Simulation summary

rVV10 run on MgSb4Te7 in P-3m1, point defect V_Mg×, 48-atom cell, from the pure elements finished: defect formation energy = 2.0 eV
r²SCAN+rVV10 run on Tl4Br3At in Cmmm, point defect Cd_Tl (next to 2 At and 4 Br), 1 in 16 finished: total spin magnetic moment of the cell = 1 μ_B, max. atomic spin moment m_s = 0.435 μ_B
HSE12+SOC run on Pb3SnSSe3 in Cm, (010) face, 6.4 Å film finished: calculated VBM–CBM gap = 1.1 eV
DFT-PBEsol run on VTi3C3N in R3m finished: minimum optical phonon frequency ω_min at the Γ point (imaginary modes negative) = 165.0 cm^-1